DFT results

[r2SCAN+rVV10] F interstitial at the coincidence-lattice interface between NiAl(110) and bilayer graphene, one solute atom per 1.04 nm², matched at 9:20 surface cells, rotated by 30°, graphene strained by 0.8% and -1.2% (remark: the same calculation in r2SCAN missed its lab check; an idealized interface, with no sites tried inside the graphene): Rice-Wang work-of-separation change ΔW_sep per segregated atom ending up on the exposed graphene (positive if strengthening) = 2.84 eV, solute-induced change in the work of separation per unit area (solute on the graphene fracture surface) = 0.44 J/m2
[DFT-PBEsol] Zr at the coincidence interface of Rh(111) with N-terminated TiN(111), one solute atom per 1.00 nm², matched at 16:13 surface cells, rotated by 13.9°, TiN strained by -0.4% and -0.4% (remark: the same calculation in r2SCAN missed its lab check; an idealized interface, with no sites tried inside the TiN): Rice-Wang strengthening energy per solute atom (positive = strengthening, negative = embrittling), solute remaining on the TiN surface = -0.64 eV